Simulation summary

Q: What does HSE06 ΔSCF on r²SCAN+rVV10 geometries give for a surface O atom (bonded to Si, and to Si of the adsorbate; accepting an H bond from O; 0.4 Å below the adsorbate-free surface's top heavy atom) beside the adsorbed product of the step O-SiPh(OMe)2* + H2O → O-SiPh(OH)(OMe)* + MeOH (earlier: SiPh(OMe)3 binds at O-H and loses OMe as MeOH) on amorphous SiO2 surface at a coverage of 4.1 OH per nm² (coverage 0.69 per nm²) (remark: its lab check passed, but had no case like this; one small patch, and a learned potential made the glass; the surface is metastable, as it has a lower form; the product may have lower forms)?
A: The EB(O 1s) (adsorbate-free surface E_vac = 0, calibrated to one experimental line) is 538.30 eV and the oxygen 1s core-electron binding energy shift (ΔCEBE) from the same level in the substrate is 0.13 eV.